First-principles data

r2SCAN+rVV10 run on HfSnBi (P4/nmm) finished: resistivity times mean free path along worst axis = 39.2 ×10⁻¹⁶ Ω m²